- rutile TiO2, (101) film strained 50% of the way to the lattice of WO2, space group P1, the ideal rutile cell's axes: r2SCAN+rVV10 (remark: not checked against measurements; its symmetry isn't settled; undoped rutile TiO2 comes out much too soft) average polar displacement of Ti along a 0.001 Å, polar displacement parallel to b averaged over titanium sites 0.000 Å, mean Ti polar displacement ⟨u_c⟩ 0.001 Å, polarization estimated from nominal ionic charges 0.2 μC/cm²
- Zn and Hf co-doped wurtzite GaN (4.17% and 4.17% of cation sites, respectively), fully relaxed, one Ga44Zn2Hf2N48 SQS, uniform switching through the layered hexagonal (P6_3/mmc) structure: r²SCAN (remark: the same calculation in r2SCAN+rVV10 missed its lab check; real films switch at far lower fields) intrinsic coercive field from max. dE/dP along the path, forward switching 35.1 MV/cm, theoretical intrinsic coercivity from the steepest slope of the polarization-reversal path, backward 34.3 MV/cm
- bare monoclinic HfO2(-111), etch step SF4(g) → F (on 1 Hf) + SF3 (on 2 Hf and 1 O) (SF4 breaking its S-F bond), 1.31 nm² cell: HSE06-D3(BJ)//r2SCAN+rVV10 (remark: not checked against measurements) E(product) − E(separated reactants) -2.86 eV
- a-WO3 with 4.1 OH/nm² (W native oxide model), reaction O-H* + MoO2(acac)2 → O-MoO(OH)(acac)2* (MoO2(acac)2 = bis(acetylacetonato)dioxomolybdenum), lateral cell area 1.46 nm², under 10 Pa of gas: transition-state theory on r2SCAN+rVV10 (remark: this method missed its lab check on sticking probabilities; a lower path may exist; one patch of a glass that a learned potential made; the product can fall back, so it assumes a further step that takes 1 s; with estimated vibrations) log10 of the site-normalized net reaction rate in s⁻¹ at 150 °C, with competing channels neglected -9.9, log10 of the site-normalized net reaction rate in s⁻¹ at 250 °C, with competing channels neglected -10.3, log10 of the site-normalized net reaction rate in s⁻¹ at 350 °C, with competing channels neglected -11.5, log10 of the site-normalized net reaction rate in s⁻¹ at 450 °C, with competing channels neglected -12.3
- additional bismuth atom in the amorphous WN matrix, largest-void insertion with ionic relaxation, mean of the per-site values: RPBE on r2SCAN geometries (remark: the same calculation in r2SCAN missed its lab check; a learned potential made the glass; some hops end in hardly any well; other atoms move most in some hops; the glass settled further at some sites; single hops understate the barrier to diffusion) smallest single-jump activation barrier 2.43 eV, E_sol at the saddle point of the easiest hop, referenced to bulk Bi 4.66 eV
- bixbyite indium oxide, mercury on the indium site (Hg_In), charge -1, on the In site with 6 O at 2.13 to 2.23 Å, atom: O with 3 In at 2.09 to 2.17 Å and 1 Hg at 2.41 Å, 2.4 Å from the defect: r2SCAN ΔSCF (remark: such values missed their lab check) change in oxygen 1s binding energy from its perfect-crystal value -0.71 eV, initial-state term of ΔE_B(O 1s) (defective minus perfect crystal) -0.61 eV, ΔE_B(O 1s) due to final-state effects (vs. the pristine host) -0.10 eV
- ZrAu3 (Pmmn), r2SCAN structure, axes a < c < b: HSE06 resistivity–mean free path product for transport along a, constant-λ approximation 17.8 ×10⁻¹⁶ Ω m², product of bulk resistivity and electron mean free path for current along b, with constant mean free path 9.52 ×10⁻¹⁶ Ω m², ρ₀λ product along c (constant mean free path approximation) 20.6 ×10⁻¹⁶ Ω m², resistivity scaling figure of merit ρλ (constant-λ approximation, from orientation-averaged σ) 14.3 ×10⁻¹⁶ Ω m²
- neutral Ti atom interacting with a neutral Cd atom in vacuum, lowest state found, V(r)/(Z_1Z_2e²/4πε_0r): scalar-relativistic r2SCAN (remark: not checked against measurements; r2SCAN's free Ti atom has a configuration that isn't the lowest in CCSD(T)) screening function Φ(R = 1.6 Å) 0.00139, screening function Φ(R = 1.8 Å) 0.000718, screening function Φ(R = 2 Å) 0.000339, screening function Φ(R = 2.2 Å) 0.000122, screening function Φ(R = 2.4 Å) 1.18e-06, screening function Φ(R = 2.6 Å) -6.09e-05